{"formula": "MgCdZn₃Se₅", "sg": "Imm2", "xc": "PBEsol", "remark": "doubtful", "static εr": 9.9}
{"formula": "Na₃Sr₃AsSb₂", "sg": "P6̄2m", "case": "at a pressure of 1.5 GPa", "xc": "PBEsol", "remark": "doubtful", "static εr": 16.1}
{"formula": "MgSc2SiN4", "sg": "I-42m", "case": "on the lattice of MgGa2SiN4", "xc": "r2SCAN", "static εr": 9.6}
{"formula": "MgZnSSe", "sg": "P4̄m2", "case": "(001) in-plane biaxial strain of +3%", "xc": "r²SCAN+D4", "static εr": 8.0}
{"formula": "zinc-blende cadmium sulfide", "xc": "r2SCAN", "static εr": 9.1, "experiment": "CdS (hexagonal, P63mc): static permittivity 8.9 (single crystal)"}
{"formula": "scandium vanadate", "sg": "P2/c", "case": "-2.4% strain along [010], no Poisson relaxation", "xc": "r2SCAN", "remark": "doubtful: two programs disagree under PBEsol", "static εr": 29.0}
{"formula": "chalcopyrite CuBS₂", "case": "uniaxially strained by -1% along [110]", "xc": "r2SCAN", "static εr": 9.1}
{"formula": "Li3AsO4", "sg": "I-42m", "xc": "PBEsol", "static εr": 5.9}